Calculations on Pd₂NiTi₃Ge₃ in Amm2, orthorhombic with r2SCAN+SOC yield an average volume per atom of 14.9 Å³/atom.